Crystal  Space group  Method  Result  experimental value
LiNbO3-type magnesium metasilicate  -  PBE  unit-cell edge length a 4.877 Å; unit-cell parameter c 12.57 Å; density ρ 3.863 g/cm3; avg. NN distance rNN 1.820 Å  MgSiO3 (orthopyroxene, Pbca): density = 3.198 g/cm³
Al1 As2 In6 P5  R3m  PBEsol  computed lowest direct band-gap energy E_dir 0.345 eV  -